When ordered Si0.5Ge0.5O2 in Pnc2 is calculated with DFT-r2SCAN, the atomic volume is 8.4 Å³ per atom.
We ran GFN1-xTB (tight binding) on Al6PAs4Sb in P3m1 and found that its atomic volume is 22.1 Å³ per atom.